Calculations on an O atom (bonded to 2 Ga and 1 Zn; 3.20 Å from the defect) at interstitial H (charge +1; as a hydroxyl; nearest metals Zn at 2.4 Å, Ga at 2.5 Å, Ga at 2.8 Å, Ga at 2.8 Å and Ga at 2.9 Å) in amorphous Ga-Zn oxide (Ga:Zn = 2:1) with LAK on r²SCAN geometries (remark: such values missed their lab check; a learned potential made the glass; includes a lasting rearrangement of the glass) yield a ¹⁷O quadrupolar coupling constant C_Q of 5.04 MHz.
With RPBE//r²SCAN+rVV10, we obtain for the reaction Si* + CH3SH(g) → Si(SCH3)* + H* (on O) at a top Si atom (originally bonded to 4 O) on amorphous SiO2 with 1.4 free OH per nm² (1.45 nm² cell) (remark: not checked against measurements; a state may be metastable; another Si also takes a fifth neighbour, which the equation doesn't show; one patch of a glass that a learned potential made; the site is in a strained three-membered ring; the surface is metastable, as it has a lower form) a ligand uptake energy (negative = exothermic) of -0.26 eV.